Calculated properties

Crystal; Space group; System; Method; Remark; Result
Pb₂ZnS₂Se; P3m1; -; LAK; doubtful: it includes the strain energy of another functional's geometry; ΔE_f -0.7 eV atom⁻¹
Ni₃Cu₃Sn₂; Pmm2; +1% biaxial strain in the (100) plane; r2SCAN meta-GGA; -; cell volume per atom 13 A^3/atom